First-principles data

Task: estimate the r2SCAN+rVV10 result for Hf0.5Zr0.5O2 in the orthorhombic Pbcn structure with 12.5% Sn substitution on the cation sublattice (0 GPa, Hf14Zr14Sn4O64 quasirandom supercell, single configuration).
Answer: average effective coordination number of O 2.9 and mean interatomic distance from O to its bonded neighbors 2.085 angstrom

Q: What does r2SCAN+rVV10 give for W-doped monoclinic Hf0.5Zr0.5O2 (P21/c) with 6.25% of cation sites doped and charge-compensating cation vacancies on 3.12% of cation sites (0 GPa, Zr15Hf14W2O64 quasirandom supercell, single configuration)?
A: The average effective coordination number of O is 3.3 and the mean interatomic distance from O to its bonded neighbors is 2.114 angstrom.

Q: What does r2SCAN+rVV10 give for tetragonal (P42/nmc) ZrO2 with Al on 12.5% of the cation sites and Mo on 6.25% of the cation sites (stress-free, one quasi-random Zr26Al4Mo2O64 cell) (remark: the tetragonal cell is distorted, and is tetragonal only on average)?
A: The average effective coordination number of O is 2.9 and the mean interatomic distance from O to its bonded neighbors is 2.061 angstrom.

Q: What does r2SCAN+rVV10 give for Ni-doped antipolar orthorhombic Pbca Hf0.5Zr0.5O2 with 9.38% Ni on the cation sites and 4.69% charge-compensating O vacancies on the O sites (0 GPa, Zr15Hf14Ni3O61 quasirandom supercell, single configuration) (remark: an electronic state is unsure)?
A: The average effective coordination number of O is 3.4 and the mean interatomic distance from O to its bonded neighbors is 2.125 angstrom.

Task: estimate the r2SCAN+rVV10 result for monoclinic P21/c Hf0.5Zr0.5O2 with 6.25% cation-site Sb doping and 1.56% of O sites vacant for charge compensation (0 GPa, Hf15Zr15Sb2O63 quasirandom supercell, single configuration).
Answer: average effective coordination number of O 3.4 and mean interatomic distance from O to its bonded neighbors 2.135 angstrom

Task: estimate the r2SCAN+rVV10 result for Ge-substituted Pbca Hf0.5Zr0.5O2 (antipolar orthorhombic), Ge/(all cations) = 6.25% (Hf15Zr15Ge2O64 SQS supercell, one configuration, matched to the polar phase's (111) plane at 0% biaxial strain, own lowest-energy orientation).
Answer: average effective coordination number of O 3.4 and mean interatomic distance from O to its bonded neighbors 2.126 angstrom

Q: What does r2SCAN+rVV10 give for rock salt GaN with Zn on 2.08% of the cation sites and O on 2.08% of the anion sites (stress-free, one quasi-random Ga47ZnN47O cell)?
A: The average effective coordination number of O is 6.0 and the mean interatomic distance from O to its bonded neighbors is 2.166 angstrom.

Q: What does r2SCAN+rVV10 give for sphalerite-type Zn0.67Mg0.33O with 4.17% Na occupancy of the cation sites and a compensating vacancy fraction of 2.08% on the O sites (0 GPa, Zn30Mg16Na2O47 quasirandom supercell, single configuration)?
A: The average effective coordination number of O is 3.9 and the mean interatomic distance from O to its bonded neighbors is 1.966 angstrom.

Q: What does r2SCAN+rVV10 give for polar orthorhombic (Pca21) Hf0.5Zr0.5O2 with Dy on 12.5% of the cation sites and compensating vacancies on 3.12% of the O sites (0 GPa, Hf14Zr14Dy4O62 quasirandom supercell, single configuration)?
A: The average effective coordination number of O is 3.4 and the mean interatomic distance from O to its bonded neighbors is 2.145 angstrom.

Q: What does r2SCAN+rVV10 give for antipolar o-HfO2 (Pbca) with 12.5% of cation sites occupied by La and 6.25% by Mo (0 GPa, Hf26La4Mo2O64 quasirandom supercell, single configuration)?
A: The average effective coordination number of O is 3.2 and the mean interatomic distance from O to its bonded neighbors is 2.124 angstrom.

Q: What does r2SCAN+rVV10 give for t-phase Hf0.5Zr0.5O2 (space group P42/nmc) with 25 cation% Ge (0 GPa, Hf12Zr12Ge8O64 quasirandom supercell, single configuration) (remark: the tetragonal cell is distorted, and is tetragonal only on average)?
A: The average effective coordination number of O is 2.6 and the mean interatomic distance from O to its bonded neighbors is 2.016 angstrom.

Q: What does r2SCAN+rVV10 give for P42/nmc tetragonal ZrO2 containing 3.12% scandium and 3.12% vanadium on the metal sites (0 GPa, Zr30ScVO64 quasirandom supercell, single configuration)?
A: The average effective coordination number of O is 3.2 and the mean interatomic distance from O to its bonded neighbors is 2.125 angstrom.

Task: estimate the r2SCAN+rVV10 result for monoclinic P21/c Hf0.5Zr0.5O2 with 6.25% cation-site Ga doping and 1.56% of O sites vacant for charge compensation (Hf15Zr15Ga2O63 SQS supercell, one configuration, matched to the polar phase's (001) plane at -3% biaxial strain, own lowest-energy orientation).
Answer: average effective coordination number of O 3.3 and mean interatomic distance from O to its bonded neighbors 2.095 angstrom

Q: What does r2SCAN+rVV10 give for polar orthorhombic (Pca21) Hf0.5Zr0.5O2 with Ca on 3.12% of the cation sites and compensating vacancies on 1.56% of the O sites (Zr16Hf15CaO63 SQS supercell, one configuration, matched to the polar phase's (111) plane at -2% biaxial strain, own lowest-energy orientation)?
A: The average effective coordination number of O is 3.4 and the mean interatomic distance from O to its bonded neighbors is 2.124 angstrom.

Q: What does r2SCAN+rVV10 give for t-phase (P42/nmc) ZrO2 with Al and Y dopants on 3.12% and 3.12% of the cation sites and compensating vacancies on 1.56% of the O sublattice (0 GPa, Zr30AlYO63 quasirandom supercell, single configuration)?
A: The average effective coordination number of O is 3.3 and the mean interatomic distance from O to its bonded neighbors is 2.139 angstrom.

Q: What does r2SCAN+rVV10 give for polar orthorhombic (Pca21) Hf0.5Zr0.5O2 with Ti on 6.25% of the cation sites ((001) thin film under +3% biaxial strain, one quasirandom Hf15Zr15Ti2O64 supercell)?
A: The average effective coordination number of O is 3.1 and the mean interatomic distance from O to its bonded neighbors is 2.128 angstrom.